DFT results

## gas-phase abstraction Ru(PhEt)(chd) + H → Ru(cyclo[C(CH2CH2)CHCHCHCHCH])(chd) + H2, PhEt: ethylbenzene, chd: 1,3-cyclohexadiene
ωB97X-D3(BJ) results
activation entropy at 298 K and 1 bar (from separated reactants, doublet path): -93.3 J/(mol K)
zero-point contribution to the activation enthalpy (from separated reactants, doublet path): -6.9 kJ/mol

## complexation reaction [In(C₂O₄)(H₂O)₄]⁺ + C₂O₄²⁻ → [In(C₂O₄)₂(H₂O)₂]⁻ + 2 H₂O in water, ligand, in any protonation state: oxalate
r²SCAN-D4/SMD//B3LYP-D4 with no outer waters results
remark: the same calculation in ωB97M-V/SMD missed its lab check; the method's mean absolute error on like measurements is 8.8 log units
log10 of the binding constant at 25 °C: 17.4

## CaCuBi in P63/mmc, r2SCAN structure
r²SCAN + spin-orbit coupling results
remark: without dispersion, so weakly bound layers or chains may lie too far apart; its Fermi surface is small, so slight doping could change this greatly; it has a gap, or nearly one, in some functional, so may be no metal
product ρλ of resistivity and mean free path (constant mean free path, along a): 180 ×10⁻¹⁶ Ω m²
product ρλ of resistivity and mean free path (constant mean free path, along c): 816 ×10⁻¹⁶ Ω m²
product ρλ of resistivity and mean free path (constant mean free path, from the conductivity's mean over directions): 243 ×10⁻¹⁶ Ω m²

## single Na adatom on a free-standing pristine 1H-TaS₂ monolayer, adatom at its binding site
rev-vdW-DF2 results
remark: the same calculation in r2SCAN+rVV10 missed its lab check
distance from the sheet's mid-plane: 3.54 Å